CuAgSb2 [Pm] | DFT (PBEsol) | mean density of states in a window of roughly ±0.4 eV centred on EF: 0.438 states/eV per atom | E_mix (ref. AgSb and CuSb, both Cmcm): 29.48 meV per atom
Ag4Sn3Sr2Zn [P-4m2, tetragonal] | HSE06 hybrid DFT | mean density of states in a window of roughly ±0.4 eV centred on EF: 0.385 states/eV per atom
Rh5Co8Ni3 [P3m1], Pt substituting for Co (site 1 of 8), 12.5% Pt | BEEF-vdW | mean density of states in a window of roughly ±0.4 eV centred on EF: 1.167 states/eV per atom | near-EF spin polarization: -32.60 % | total spin moment per cell: 16.31 μB | largest local magnetic moment (spin contribution): 1.845 μB
In3Ti5 [Cmmm, orthorhombic], neutral In vacancy (next to 2 In and 10 Ti), 32-atom simulation cell | HSE06 hybrid DFT | mean density of states in a window of roughly ±0.4 eV centred on EF: 0.808 states/eV per atom